r²SCAN+rVV10 gives a cesium metaborate(11-20) slab (space group R-3c) a surface energy γ of 0.43 J m⁻².
r2SCAN meta-GGA gives Mg9In2O12 (space group C2/m) a shear modulus of elasticity of 98 GPa and a Young's modulus of elasticity of 245 GPa.
DFT (PBEsol) predicts that Nd2SmTaN4 (space group C2/c) has a bulk modulus B of 179 GPa.
r2SCAN meta-GGA gives V_Ag[0] in Ag3Sn5P6 (space group I-43m) (μ_Ag at the Ag-rich limit) an energy of formation of 1.05 eV.
r2SCAN meta-GGA predicts that Ni2Ir3B3 (space group Imm2) has a bulk modulus B of 304 GPa.
r2SCAN meta-GGA gives C14 Laves phase TiCr2 (nonmagnetic calculation) a ΔEf of 0.10 eV atom⁻¹.
r2SCAN meta-GGA predicts that Ba5Sc2Nb14O23F2 (space group I4/mmm) has a crystal density of 6.51 g/cc, a ΔE vs. competing phases of 61 meV atom⁻¹, an atomisation energy per atom of 6.60 eV atom⁻¹ and a density of states at the Fermi energy of 0.14 per eV per atom.
r2SCAN meta-GGA gives La5Ni2Si3 (space group P63/m) a crystal density of 5.99 g/cc, a ΔE vs. competing phases of 10 meV atom⁻¹, an atomisation energy per atom of 4.95 eV atom⁻¹ and a density of states at the Fermi energy of 0.73 per eV per atom.
HSE06 hybrid DFT predicts that CdZn2Sn3N6 (space group I-4) has a calculated lowest direct bandgap of 0.99 eV and a calculated SOC-corrected band gap of 0.98 eV.
r2SCAN meta-GGA gives Sc4Nb4PbC6 (space group P2/m) an atomic volume of 15.0 Å3/atom.
r²SCAN+rVV10 predicts that La3NTe3 (space group P-1) has an atomic volume of 31.2 Å3/atom.
HSE06 hybrid DFT predicts that Ge2TeSe (space group R3m) has a calculated bandgap of 0.57 eV.
r²SCAN+U gives CeCoO4 (space group I41/a) a magnetic moment per atom of 0.00 μ_B/atom.
r2SCAN meta-GGA gives a LaCoGe3(100) slab (space group I4mm) (remark: on (100), next to Co) an activation barrier Ea for H2(ads) dissociation calculated with the r2SCAN functional of 0.03 eV and a transition-state energy ETS for dissociative adsorption of H2 (r²SCAN) of -0.63 eV.
HSE06 hybrid DFT gives KCuSc2S4 (space group Cmcm) a calculated lowest direct bandgap of 1.87 eV.
r2SCAN meta-GGA predicts that a LiSc5Hf2(AsO4)8(110) slab (space group I-42m) (remark: may be polar) has a surface energy γ of 0.89 J m⁻².
r2SCAN meta-GGA gives RhIrSe3 (space group Pna21) a ΔEf of -0.43 eV atom⁻¹.
r²SCAN+rVV10 gives BaCa3Te2Se2 (space group P4/nmm) a calculated lowest direct bandgap of 1.48 eV.
r²SCAN+rVV10 predicts that Ac4Si2AsO8Br (space group P21/m) has a crystal density of 7.41 g/cc and an atomisation energy per atom of 6.56 eV atom⁻¹.
r2SCAN meta-GGA gives weberite-type Ag2Te2O7 a crystal density of 6.84 g/cc, a ΔE vs. competing phases of -1 meV atom⁻¹, an atomisation energy per atom of 3.51 eV atom⁻¹ and a density of states at the Fermi energy of 0.09 per eV per atom.
r²SCAN+rVV10 predicts that Li3GeTeSe2 (space group P21/c) has a shear modulus of elasticity of 12 GPa and a Young's modulus of elasticity of 30 GPa.
r2SCAN meta-GGA gives a cesium orthotitanate(110) slab (space group P42/nmc) a surface energy γ of 0.13 J m⁻².
r²SCAN+rVV10 gives CsTa2V4Sb6 (space group C2/m) a calculated bandgap of 0.00 eV.
r²SCAN+rVV10 gives Ba5Ge2N6 (space group C2/c) a ΔEf of -0.79 eV atom⁻¹.